At the DFT-r2SCAN level, Mn1 Rh6 Ru1 (P4/mmm, #123) shows an average volume of manganese atoms by Bader partitioning of 9.9 Å³, an average volume of ruthenium atoms by Bader partitioning of 13.4 Å³ and an average volume of rhodium atoms by Bader partitioning of 14.4 Å³.

According to r2SCAN+rVV10, Na6ZnBr6Cl2 (Fm-3m) has an average Na Bader charge of 0.87 e, an average Zn Bader charge of 1.10 e, an average Br Bader charge of -0.76 e and an average Cl Bader charge of -0.89 e.

At the r2SCAN+rVV10 level, S2 Se1 Si1 Tl2 (P1̄, #2) shows a bulk modulus B0 of 22 GPa.

According to r2SCAN + spin-orbit coupling, N2 O2 Sr2 U1 (I4/mmm, #139) has a valence-band spin splitting of 0.00 meV, a linear-in-k valence-band spin-splitting parameter of 0.00 eV Å, a conduction-band spin splitting Δc of 0.00 meV and a conduction band spin splitting parameter αc of 0.00 eV Å.